Computed values

[HSE06] Tl6SI4 (P4/mnc): calculated widest gap near the Fermi level = 2.346 eV, calculated gap between filled and empty levels = 2.346 eV; vs experimental value: band gap 2.04 eV
[PBEsol] CoPd2 (I4/mmm, tetragonal), (001) surface plane, t_film = 16.6 Å: density of states within about 0.2 eV of the Fermi level = 1.027 states/eV per atom, spin polarisation near the Fermi level = -66.34 %, largest spin moment on one atom = 2.063 μB
[r²SCAN] ThAu2In, (110) thin film, about 12 Å thick, with mercury in place of the outermost gold: work function = 3.97 eV
[TASK] Sr2ZrAlO6 (I4/mmm), N substituting for O, 1 in 18: density of states within about 0.4 eV of the Fermi level = 0.464 states/eV per atom
[PBEsol+DMFT] ScNbCo2 (P4/mmm, tetragonal): calculated band gap = 0.00 eV
[r²SCAN] Ca5Pd4Ag (P4/mmm), (101) surface, 13.7 Å film: mean distance to the nearest neighbour = 2.930 Å, distance between the film's outermost nuclei = 13.02 Å, shortest distance between two atoms = 2.793 Å
[HSE06] MoRh2 (Pnma, orthorhombic), (001) surface plane, t_film = 4.1 Å (remark: doubtful: it includes the strain energy of another functional's geometry): surface energy = 2.85 J/m²
[PET-OMAD-S (machine-learned potential)] Heusler TiCu2Al, Pd incorporated on the Cu sublattice, site fraction 1/16: substitution energy = -0.92 eV
[TASK] NaTaN2 (I-42d, tetragonal), neutral interstitial Ta, 32 atoms per supercell: net spin moment of the cell = 1.002 μB, largest spin moment on one atom = 0.269 μB
[LDA] Y6CSe5 (C2/m, monoclinic), (010) surface plane, t_film = 11.9 Å: work function = 2.99 eV
[HSE06] AuCu3-type Pu3Ga, (111) surface plane, t_film = 5.1 Å (remark: not the ground state): density of states within about 0.2 eV of the Fermi level = 0.516 states/eV per atom, spin polarisation near the Fermi level = -26.49 %
[HSE06] NiGeO3 (R-3, rhombohedral), (0001) surface plane, t_film = 18.2 Å: magnetic moment = 0.40 μB per atom